[HSE06 hybrid DFT] Ca2Au4ZnGaIn2 (space group C222), on the lattice of Ba2Au4ZnGaIn2: DOS near EF (about ±0.2 eV) = 0.457 states/eV per atom
[r2SCAN meta-GGA] TiHf2B6 (space group #191): DOS near EF (about ±0.2 eV) = 0.095 states/eV per atom, GH = 256.1 GPa, Young's modulus E in the Hill approximation = 578.3 GPa, C11 = 638.5 GPa, C12 = 64.79 GPa, C13 = 119.3 GPa